Computed values

According to r2SCAN meta-GGA, the lanthanum platinum gallium germanide La₂Pt₄Ga₃Ge (P4̄m2, No. 115) has a PDOS(E_F) of lanthanum 5d orbitals per eV per atom of La of 0.65, a PDOS(E_F) of lanthanum 4f orbitals per eV per atom of La of 0.074, a PDOS(E_F) of platinum 5d orbitals per eV per atom of Pt of 0.30, a PDOS(E_F) of gallium 4s orbitals per eV per atom of Ga of 0.056, a PDOS(E_F) of gallium 4p orbitals per eV per atom of Ga of 0.48 and a PDOS(E_F) of germanium 4s orbitals per eV per atom of Ge of 0.017.
According to r2SCAN meta-GGA, intermetallic LaScGa₂ (Fm3̄m, No. 225) has a PDOS(E_F) of lanthanum 5d orbitals per eV per atom of La of 0.42, a PDOS(E_F) of lanthanum 4f orbitals per eV per atom of La of 0.10, a PDOS(E_F) of scandium 3d orbitals per eV per atom of Sc of 0.65, a PDOS(E_F) of gallium 4s orbitals per eV per atom of Ga of 0.048 and a PDOS(E_F) of gallium 4p orbitals per eV per atom of Ga of 0.25.
According to r2SCAN meta-GGA, BaIn2Si2 (Cmcm) has a PDOS(E_F) of barium 5d orbitals per eV per atom of Ba of 0.16, a PDOS(E_F) of indium 5s orbitals per eV per atom of In of 0.032, a PDOS(E_F) of indium 5p orbitals per eV per atom of In of 0.15 and a PDOS(E_F) of silicon 3p orbitals per eV per atom of Si of 0.14.
According to r2SCAN meta-GGA, ordered CaIn₀.₅Ga₀.₅ (P4/mmm, No. 123) has a PDOS(E_F) of calcium 3d orbitals per eV per atom of Ca of 0.29, a PDOS(E_F) of indium 5s orbitals per eV per atom of In of 0.049, a PDOS(E_F) of indium 5p orbitals per eV per atom of In of 0.42, a PDOS(E_F) of gallium 4s orbitals per eV per atom of Ga of 0.038 and a PDOS(E_F) of gallium 4p orbitals per eV per atom of Ga of 0.49.
At the r2SCAN meta-GGA level, the plutonium rhodium arsenide Pu₂Rh₃As (R3̄m, No. 166) shows a PDOS(E_F) of plutonium 6d orbitals per eV per atom of Pu of 0.44, a PDOS(E_F) of plutonium 5f orbitals per eV per atom of Pu of 1.45, a PDOS(E_F) of rhodium 4d orbitals per eV per atom of Rh of 0.29, a PDOS(E_F) of arsenic 4s orbitals per eV per atom of As of 0.053 and a PDOS(E_F) of arsenic 4p orbitals per eV per atom of As of 0.12.
At the r2SCAN meta-GGA level, the rhodium zinc boride Rh₁₈Zn₁₁B₈ (P4/mbm, No. 127) shows a PDOS(E_F) of rhodium 4d orbitals per eV per atom of Rh of 0.37, a PDOS(E_F) of zinc 3d orbitals per eV per atom of Zn of 0.009 and a PDOS(E_F) of boron 2p orbitals per eV per atom of B of 0.12.
At the r2SCAN meta-GGA level, the lanthanum indium silicide La₄In₃Si (Pmm2, No. 25) shows a PDOS(E_F) of lanthanum 5d orbitals per eV per atom of La of 0.67, a PDOS(E_F) of lanthanum 4f orbitals per eV per atom of La of 0.052, a PDOS(E_F) of indium 5s orbitals per eV per atom of In of 0.010, a PDOS(E_F) of indium 5p orbitals per eV per atom of In of 0.27 and a PDOS(E_F) of silicon 3p orbitals per eV per atom of Si of 0.11.
According to r²SCAN+rVV10, strontium monocarbide (SrC) (C2/m, No. 12) has a PDOS(E_F) of strontium 4d orbitals per eV per atom of Sr of 0.68 and a PDOS(E_F) of carbon 2p orbitals per eV per atom of C of 0.22.
According to r2SCAN meta-GGA, intermetallic Sc₆Rh₂In (Immm, No. 71) has a PDOS(E_F) of scandium 3d orbitals per eV per atom of Sc of 1.13, a PDOS(E_F) of rhodium 4d orbitals per eV per atom of Rh of 0.21, a PDOS(E_F) of indium 5s orbitals per eV per atom of In of 0.024 and a PDOS(E_F) of indium 5p orbitals per eV per atom of In of 0.30.
According to r2SCAN meta-GGA, Y5GeS4 (I4/m) has a PDOS(E_F) of yttrium 4d orbitals per eV per atom of Y of 0.56, a PDOS(E_F) of germanium 4s orbitals per eV per atom of Ge of 0.005, a PDOS(E_F) of germanium 4p orbitals per eV per atom of Ge of 0.16 and a PDOS(E_F) of sulfur 3p orbitals per eV per atom of S of 0.064.
At the r2SCAN meta-GGA level, the barium palladium copper antimonide BaPdCuSb₂ (P4/nmm, No. 129) shows a PDOS(E_F) of barium 5d orbitals per eV per atom of Ba of 0.27, a PDOS(E_F) of palladium 4d orbitals per eV per atom of Pd of 0.29, a PDOS(E_F) of copper 3d orbitals per eV per atom of Cu of 0.16, a PDOS(E_F) of antimony 5s orbitals per eV per atom of Sb of 0.031 and a PDOS(E_F) of antimony 5p orbitals per eV per atom of Sb of 0.50.
According to r2SCAN meta-GGA, Mg2Pd8Zn (P4/mmm) has a PDOS(E_F) of palladium 4d orbitals per eV per atom of Pd of 0.92 and a PDOS(E_F) of zinc 3d orbitals per eV per atom of Zn of 0.005.
According to r2SCAN meta-GGA, Ca3CuAu6Ge4 (Imm2) has a PDOS(E_F) of calcium 3d orbitals per eV per atom of Ca of 0.27, a PDOS(E_F) of copper 3d orbitals per eV per atom of Cu of 0.13, a PDOS(E_F) of gold 5d orbitals per eV per atom of Au of 0.10, a PDOS(E_F) of germanium 4s orbitals per eV per atom of Ge of 0.056 and a PDOS(E_F) of germanium 4p orbitals per eV per atom of Ge of 0.43.
According to r2SCAN meta-GGA, As1 C2 In1 Zr4 (P6̄m2, No. 187) has a PDOS(E_F) of zirconium 4d orbitals per eV per atom of Zr of 0.61, a PDOS(E_F) of indium 5s orbitals per eV per atom of In of 0.030, a PDOS(E_F) of indium 5p orbitals per eV per atom of In of 0.18, a PDOS(E_F) of carbon 2p orbitals per eV per atom of C of 0.072, a PDOS(E_F) of arsenic 4s orbitals per eV per atom of As of 0.009 and a PDOS(E_F) of arsenic 4p orbitals per eV per atom of As of 0.35.
According to r2SCAN meta-GGA, MnCo4 (I4/m) has a PDOS(E_F) of manganese 3d orbitals per eV per atom of Mn of 0.41 and a PDOS(E_F) of cobalt 3d orbitals per eV per atom of Co of 0.61.
According to r2SCAN meta-GGA, intermetallic HfMoGa₂ (Pnma, No. 62) has a PDOS(E_F) of hafnium 5d orbitals per eV per atom of Hf of 0.52, a PDOS(E_F) of molybdenum 4d orbitals per eV per atom of Mo of 0.71, a PDOS(E_F) of gallium 4s orbitals per eV per atom of Ga of 0.012 and a PDOS(E_F) of gallium 4p orbitals per eV per atom of Ga of 0.13.
According to r2SCAN meta-GGA, CuAu4Al (Cmmm) has a PDOS(E_F) of copper 3d orbitals per eV per atom of Cu of 0.094, a PDOS(E_F) of gold 5d orbitals per eV per atom of Au of 0.098 and a PDOS(E_F) of aluminum 3p orbitals per eV per atom of Al of 0.41.
At the r2SCAN meta-GGA level, CeIrAl (Pnma) shows a PDOS(E_F) of cerium 5d orbitals per eV per atom of Ce of 0.31, a PDOS(E_F) of cerium 4f orbitals per eV per atom of Ce of 2.04, a PDOS(E_F) of iridium 5d orbitals per eV per atom of Ir of 0.15 and a PDOS(E_F) of aluminum 3p orbitals per eV per atom of Al of 0.26.
According to r2SCAN meta-GGA, intermetallic Sr₂ScIr₄Sn₃ (P4̄m2, No. 115) has a PDOS(E_F) of strontium 4d orbitals per eV per atom of Sr of 0.36, a PDOS(E_F) of scandium 3d orbitals per eV per atom of Sc of 0.48, a PDOS(E_F) of iridium 5d orbitals per eV per atom of Ir of 0.32, a PDOS(E_F) of tin 5s orbitals per eV per atom of Sn of 0.046 and a PDOS(E_F) of tin 5p orbitals per eV per atom of Sn of 0.28.
At the r2SCAN meta-GGA level, Y6Ag2Al (Immm) shows a PDOS(E_F) of yttrium 4d orbitals per eV per atom of Y of 1.01, a PDOS(E_F) of silver 4d orbitals per eV per atom of Ag of 0.078 and a PDOS(E_F) of aluminum 3p orbitals per eV per atom of Al of 0.39.
At the r2SCAN meta-GGA level, Y2MgPd (P4/mmm) shows a PDOS(E_F) of yttrium 4d orbitals per eV per atom of Y of 0.77 and a PDOS(E_F) of palladium 4d orbitals per eV per atom of Pd of 0.15.
According to r2SCAN meta-GGA, intermetallic Mg₁₆IrAl₁₂ (R3m, No. 160) has a PDOS(E_F) of iridium 5d orbitals per eV per atom of Ir of 0.42 and a PDOS(E_F) of aluminum 3p orbitals per eV per atom of Al of 0.29.
At the r2SCAN meta-GGA level, intermetallic Ti₃Pd₄Zn₄ (Immm, No. 71) shows a PDOS(E_F) of titanium 3d orbitals per eV per atom of Ti of 0.50, a PDOS(E_F) of palladium 4d orbitals per eV per atom of Pd of 0.072 and a PDOS(E_F) of zinc 3d orbitals per eV per atom of Zn of 0.005.
According to r2SCAN meta-GGA, intermetallic Ba₅Ag₄In (P4/mmm, No. 123) has a PDOS(E_F) of barium 5d orbitals per eV per atom of Ba of 1.04, a PDOS(E_F) of silver 4d orbitals per eV per atom of Ag of 0.033, a PDOS(E_F) of indium 5s orbitals per eV per atom of In of 0.047 and a PDOS(E_F) of indium 5p orbitals per eV per atom of In of 0.86.
According to r2SCAN meta-GGA, intermetallic PuAu₂Zn₃ (P6/mmm, No. 191) has a PDOS(E_F) of plutonium 6d orbitals per eV per atom of Pu of 0.71, a PDOS(E_F) of plutonium 5f orbitals per eV per atom of Pu of 4.05, a PDOS(E_F) of gold 5d orbitals per eV per atom of Au of 0.082 and a PDOS(E_F) of zinc 3d orbitals per eV per atom of Zn of 0.009.
At the r2SCAN meta-GGA level, intermetallic Hf₃WAl₈ (R3m, No. 160) shows a PDOS(E_F) of hafnium 5d orbitals per eV per atom of Hf of 0.69, a PDOS(E_F) of tungsten 5d orbitals per eV per atom of W of 0.88 and a PDOS(E_F) of aluminum 3p orbitals per eV per atom of Al of 0.11.
According to r2SCAN meta-GGA, intermetallic MnCo₅ (C2/m, No. 12) has a PDOS(E_F) of manganese 3d orbitals per eV per atom of Mn of 0.33 and a PDOS(E_F) of cobalt 3d orbitals per eV per atom of Co of 0.77.
At the r2SCAN meta-GGA level, intermetallic SmZnGa (P6₃/mmc, No. 194) shows a PDOS(E_F) of samarium 5d orbitals per eV per atom of Sm of 0.84, a PDOS(E_F) of zinc 3d orbitals per eV per atom of Zn of 0.015, a PDOS(E_F) of gallium 4s orbitals per eV per atom of Ga of 0.004 and a PDOS(E_F) of gallium 4p orbitals per eV per atom of Ga of 0.23.
At the r2SCAN meta-GGA level, the manganese phosphide Mn₃P₄ (C2/m, No. 12) shows a PDOS(E_F) of manganese 3d orbitals per eV per atom of Mn of 0.45 and a PDOS(E_F) of phosphorus 3p orbitals per eV per atom of P of 0.15.
At the r2SCAN meta-GGA level, GdFe2GeP (I4mm) shows a PDOS(E_F) of gadolinium 5d orbitals per eV per atom of Gd of 0.27, a PDOS(E_F) of gadolinium 4f orbitals per eV per atom of Gd of 0.033, a PDOS(E_F) of iron 3d orbitals per eV per atom of Fe of 0.59, a PDOS(E_F) of germanium 4s orbitals per eV per atom of Ge of 0.012, a PDOS(E_F) of germanium 4p orbitals per eV per atom of Ge of 0.093 and a PDOS(E_F) of phosphorus 3p orbitals per eV per atom of P of 0.070.
According to r2SCAN meta-GGA, the zirconium titanium nitride Zr₃Ti₃N (Fd3̄m, No. 227) has a PDOS(E_F) of zirconium 4d orbitals per eV per atom of Zr of 0.62, a PDOS(E_F) of titanium 3d orbitals per eV per atom of Ti of 0.88 and a PDOS(E_F) of nitrogen 2p orbitals per eV per atom of N of 0.052.
According to r²SCAN+rVV10, CuSbAsTe (R-3m) has a PDOS(E_F) of copper 3d orbitals per eV per atom of Cu of 0.29, a PDOS(E_F) of antimony 5s orbitals per eV per atom of Sb of 0.046, a PDOS(E_F) of antimony 5p orbitals per eV per atom of Sb of 0.085, a PDOS(E_F) of arsenic 4s orbitals per eV per atom of As of 0.011, a PDOS(E_F) of arsenic 4p orbitals per eV per atom of As of 0.15 and a PDOS(E_F) of tellurium 5s orbitals per eV per atom of Te of 0.006.